Simulation summary

When MeSH adsorbed on Ir(111), with a quarter layer of O in fcc hollows (2×2) (coverage 0.98 per nm², intact) is calculated with rev-vdW-DF2, the closest bonding distance of adsorbate S to surface Ir is 2.34 Å.